compound	symmetry	case	method	remark	result
wurtzite GaN	P63mc	B on Ga's site next to S on N's site, charge +1, atom: S with 1 B at 2.08 Å and 3 Ga at 2.27 to 2.28 Å, part of the defect	PBEsol ΔSCF on r²SCAN geometries	such values missed their lab check, which had only other elements	S 2p core-level shift with respect to S_N in the +1 charge state -0.11 eV
single-layer MoS2 with an amorphous Al2O3 overlayer	-	S atom (bonded to 1 O at 1.51 Å and 3 Mo at 2.36 to 2.40 Å; 1.5 Å from the defect's centre; 1.4 Å into the monolayer MoS2 from the interface) at an O dangling bond (backed by two Al) (charge +1; 0.1 Å into the amorphous Al2O3 from the interface) in a stack	PBEsol ΔSCF on HSE06+D3(BJ) geometries	atoms' shifts narrowly missed their lab check; one small model of the interface; includes a wider rearrangement of the stack; atoms move off their sites; the defect has rebonded away from its first site	S 2p core-level shift from the average line within undefected single-layer MoS2 2.61 eV; initial-state part of the S 2p shift (relative to the mean line inside the monolayer MoS2 without the defect) 2.40 eV; final-state (screening) part of the S 2p shift (relative to the mean line inside the monolayer MoS2 without the defect) 0.21 eV
β-Ga2O3	C2/m, no. 12	Cl at the O position paired with S at the O position, charge +1, on the O site with 3 Ga at 1.84 to 1.94 Å, atom: S with 3 Ga at 2.18 to 2.29 Å and 2 O at 2.81 Å, part of the defect	r²SCAN ΔSCF	such values missed their lab check, which had only other elements	S 2p core-level shift with respect to S_O in the 0 charge state 0.37 eV; initial-state contribution to the S 2p core-level shift relative to substitutional S on the O site in charge state 0 0.40 eV; final-state component of the S 2p CLS (vs. S_O with q = 0) -0.03 eV